Computed values

Calculations on C1 Hf5 N4 (space group R-3m, rhombohedral) with DFT-PBE (remark: doubtful: it includes the strain energy of another functional's geometry) yield a ΔEf of -1.70 eV atom⁻¹. With MACE-MPA-0+D3(BJ) (machine-learned potential), we obtain for Ga1 In1 S6 Y2 (space group P-6m2, hexagonal) a ΔEf of -1.37 eV atom⁻¹. With vdW-DF-cx, we obtain for Ag1 Cl5 Li4 (space group I4/mmm, tetragonal) a ΔEf of -1.87 eV atom⁻¹. With DFT-PBEsol, we obtain for B1 In1 N1 P1 (space group R3m, rhombohedral) a ΔEf of -0.21 eV atom⁻¹. With rev-vdW-DF2, we obtain for Cu1 Ga1 Se1 Te1 (space group I4mm, tetragonal) a ΔEf of -0.13 eV atom⁻¹. Experimentally, PbTiO3 (macedonite, P4mm) has a formation enthalpy of -1198.7 kJ/mol (298.15 K). Calculations on cubic PTO with DFT-PBEsol yield a ΔEf of -2.40 eV atom⁻¹. With rev-vdW-DF2, we obtain for O6 Pb2 Sb1 Ta1 (space group Pmm2, orthorhombic) a ΔEf of -1.84 eV atom⁻¹. With DFT-PBE, we obtain for Ca1 Cd1 H2 Sn1 (space group P3m1, trigonal) (remark: doubtful: it includes the strain energy of another functional's geometry) a ΔEf of -0.16 eV atom⁻¹.